DFT results

1. triclinic C₂₆H₃₁NO₄ in #1: r2SCAN+rVV10 number of electrons in occupied 2p states per N atom 3.4, VBM-referenced center of mass of the occupied N 2p partial DOS -3.81 eV